Computed values

Q: What does DFT-r2SCAN give for orthorhombic Pb2 S2 Se3 Zn3 [Imm2] (remark: doubtful)?
A: The m_h* (harmonic average over directions) is 0.494 m_e.

Task: estimate the rev-vdW-DF2 result for PS3F [Pc] (+1.2% biaxial strain in the (100) plane).
Answer: m_h* (harmonic average over directions) 1.139 m_e, energy relative to the unstrained structure 0.421 meV atom⁻¹ and average in-plane stress (tensile positive) 0.256 GPa

Q: What does DFT (LDA) give for AuCd2AlTe4 [I-42m] (remark: doubtful: the gap is so narrow that the bands may be inverted)?
A: The m_h* (harmonic average over directions) is 0.087 m_e.

Task: estimate the DFT-r2SCAN result for rhombohedral C4 Mg1 N8 Sn3 [R-3m].
Answer: m_h* (harmonic average over directions) 0.543 m_e, polycrystalline shear modulus in the Voigt-Reuss-Hill approximation 24.49 GPa, E_VRH 65.94 GPa, C11 90.22 GPa and C12 41.72 GPa

Task: estimate the DFT-r2SCAN result for rhombohedral Mg1 Mn2 Pb1 Te4 [R3m] (remark: not the ground state).
Answer: m_h* (harmonic average over directions) 0.362 m_e and largest local spin magnetic moment μ_spin 4.623 μ_B

Q: What does DFT-r2SCAN give for anti-La2O3-type magnesium nitride?
A: The m_h* (harmonic average over directions) is 0.478 m_e.

Task: estimate the DFT-PBEsol result for monoclinic Bi2 Mg1 O4 [C2/m].
Answer: m_h* (harmonic average over directions) 0.891 m_e

Q: What does DFT-r2SCAN give for orthorhombic Cs2 Mg1 Pb1 [Cmcm] (remark: doubtful)?
A: The m_h* (harmonic average over directions) is 0.947 m_e.

Task: estimate the LMBJ result for trigonal As4 Ca1 Mg5 [P-3m1].
Answer: m_h* (harmonic average over directions) 0.308 m_e

Q: What does TM give for tetragonal cadmium gallate (CdGa2O4) [P-42m] (remark: doubtful)?
A: The m_h* (harmonic average over directions) is 0.725 m_e.

Q: What does DFT-PBEsol give for Ca2Ta2O7 [Fd-3m] (+0.8% uniaxial strain along [111])?
A: The m_h* (harmonic average over directions) is 1.599 m_e, the energy relative to the unstrained structure is 0.619 meV atom⁻¹ and the σ (uniaxial, tension positive) is 2.156 GPa.

Task: estimate the DFT-r2SCAN result for orthorhombic Hg1 In1 La1 S3 [Cmcm] ([100] axis strained uniaxially by -1%).
Answer: m_h* (harmonic average over directions) 0.495 m_e, energy relative to the unstrained structure 0.301 meV atom⁻¹ and σ (uniaxial, tension positive) -0.310 GPa

Task: estimate the mBEEF result for rhombohedral Mg1 Pb2 Sn2 Te5 [R-3m].
Answer: m_h* (harmonic average over directions) 0.104 m_e

Q: What does SCAN+rVV10 give for triclinic C14H12F12I2N2 [P-1] (P = 4 GPa) (remark: doubtful)?
A: The m_h* (harmonic average over directions) is 3.394 m_e.

Task: estimate the DFT-PBEsol result for tetragonal ordered In0.5Al0.5P0.25Sb0.75 [P-4m2].
Answer: m_h* (harmonic average over directions) 0.101 m_e, polycrystalline shear modulus in the Voigt-Reuss-Hill approximation 26.94 GPa, E_VRH 69.16 GPa, C11 94.98 GPa and C12 23.82 GPa

Q: What does DFT-PBEsol give for tetragonal calcium metaniobate (CaNb2O6) [P4/mmm] (remark: doubtful)?
A: The m_h* (harmonic average over directions) is 1.448 m_e.

Q: What does GLLB-SC give for monoclinic ordered BeHg0.5Zn0.5S2 [Cm]?
A: The m_h* (harmonic average over directions) is 0.600 m_e.

Task: estimate the TASK result for monoclinic Ge1 Hf2 O8 Zr1 [C2/m].
Answer: m_h* (harmonic average over directions) 2.049 m_e

Task: estimate the DFT (LDA) result for orthorhombic ordered Cu2HgSi0.5Ge0.5S4 [Amm2] (remark: doubtful: the gap is so narrow that the bands may be inverted).
Answer: m_h* (harmonic average over directions) 0.169 m_e

Q: What does DFT-PBEsol give for LuTaN2O [P21/c] (on the lattice of LaTaN2O) (remark: doubtful)?
A: The m_h* (harmonic average over directions) is 1.158 m_e.

Task: estimate the r2SCAN+rVV10 result for Cu2SiSe2S [Cmc21].
Answer: m_h* (harmonic average over directions) 0.670 m_e

Q: What does DFT-HSE06 give for Li6TaBiO8 [Fmm2] (remark: doubtful)?
A: The m_h* (harmonic average over directions) is 2.017 m_e.

Q: What does DFT (LDA) give for monoclinic C4H6N6Se3 [C2/c]?
A: The m_h* (harmonic average over directions) is 1.901 m_e.

Task: estimate the DFT-PBEsol result for monoclinic Ag2 Se2 Sr1 [C2/c] (remark: doubtful: it relaxed to a cell whose proportions differ from the given one's by over 8%).
Answer: m_h* (harmonic average over directions) 0.599 m_e